Computed values

[Ba(OH)$_{2}$(H$_{2}$O)$_{6}$] in water, square antiprismatic, singlet by ωB97M-V/SMD//B3LYP-D4 with 12 explicit outer waters → mean total outer-water charge ⟨Q$_{IAO}$⟩ -0.03 e